First-principles data

1. Ta2NbS3Cl3 (space group P3m1): vdW-DF-cx cell volume per atom 18.9 Å^3/atom
2. RbHIBr (space group R3m): r²SCANh cell volume per atom 46.2 Å^3/atom
3. Rb2SiTe4 (space group C2/m): r²SCAN+rVV10 cell volume per atom 40.0 Å^3/atom
4. LiMg2Pd (space group Fm-3m): DFT (r2SCAN) cell volume per atom 16.8 Å^3/atom
5. SrCaPb2S4 (space group P4mm): DFT (r2SCAN) cell volume per atom 26.1 Å^3/atom
6. Sr2BiNbO6 (space group R3): DFT (r2SCAN) cell volume per atom 15.3 Å^3/atom
7. CaInSn2 (space group P4/mmm): DFT (PBE) cell volume per atom 27.1 Å^3/atom
8. platinum dioxide (PtO2) (space group C2/m): DFT (r2SCAN) cell volume per atom 11.7 Å^3/atom